DFT results

Compound  Symmetry  System  Theory  Remark  Result  experiment
orthorhombic IrCo2Ni  Pmmm  sheared by +2.4% between the [010] and [001] axes  DFT-PBE  not the ground state  DOS within ~0.2 eV of E_F 1.560 states/eV per atom; average band velocity magnitude at E_F 2.356 10⁵ m/s; spin polarization near E_F -27.47 %; maximum local spin moment 1.550 Bohr magnetons; strain energy 3.219 meV atom⁻¹; shear stress component 3.594 GPa  -
bcc tantalum metal  -  P = 4.5 GPa  DFT-PBEsol  -  DOS within ~0.2 eV of E_F 1.277 states/eV per atom; average band velocity magnitude at E_F 6.272 10⁵ m/s; melting temperature T_m 3262 K  Ta (Im-3m) at ambient pressure: melting point 3269 K (approximate)
rhombohedral TiMoCN  R3m  -  TPSS  -  DOS within ~0.2 eV of E_F 0.390 states/eV per atom; average band velocity magnitude at E_F 5.271 10⁵ m/s  -
rhombohedral ordered Hf0.2Zr0.4Ti0.4N  R-3m  uniaxially strained by -1% along [0001]  DFT-PBEsol  -  DOS within ~0.2 eV of E_F 0.352 states/eV per atom; strain energy 1.259 meV atom⁻¹; applied uniaxial stress (σ > 0 for tension) -3.497 GPa  -
trigonal NbRe2  P-3m1  -  DFT-PBEsol  -  DOS within ~0.2 eV of E_F 0.816 states/eV per atom; average band velocity magnitude at E_F 5.266 10⁵ m/s  -
HfVS3Se  -  2D sheet, at the lattice parameters of HfSnS3Se  DFT (LDA)  -  DOS within ~0.2 eV of E_F 0.506 states/eV per atom; spin polarization near E_F 99.85 %; maximum local spin moment 1.028 Bohr magnetons  -
tetragonal V3PdCu3Zn  P4mm  -  DFT-PBEsol  -  DOS within ~0.2 eV of E_F 0.661 states/eV per atom  -
hexagonal chromium monosulfide  P63/mmc  -  revTPSS  -  DOS within ~0.2 eV of E_F 0.668 states/eV per atom; average band velocity magnitude at E_F 2.843 10⁵ m/s; maximum local spin moment 2.666 Bohr magnetons  CrS (C2/c): ordered moment 3.4 μB (for Cr, 77 K)